DFT results

HSE06+D3 run on SrCu2Se2 (space group Pnnm) finished: volume per atom = 20.8 Å³/atom
r2SCAN+rVV10 run on NbIBr3 (space group C2/m) finished: total magnetic moment per atom = 0.00 Bohr magnetons per atom